low-density non-crystalline InGaZnO4 (mass density 5.53 g/cm³), O atom (neighbours Zn at 2.09 Å (which has 4 O), In at 2.28 Å (6 O), In at 2.30 Å (6 O), In at 2.40 Å (5 O), In at 2.46 Å (5 O); H at 2.10 Å; 2.1 Å from the defect) with the most spin in its sphere at interstitial H (charge 0; as H on metal; nearest metals Zn at 1.8 Å, In at 2.2 Å, In at 3.0 Å, Zn at 3.1 Å and Zn at 3.3 Å) by LAK on r2SCAN geometries (remark: a learned potential made the glass; the structure isn't a minimum in HSE06; this form is never the stable one in HSE06) -> s-projected atomic spin population (PAW sphere) 0.011 electrons, p contribution to the atom's net spin in its projector augmented-wave (PAW) sphere 0.268 electrons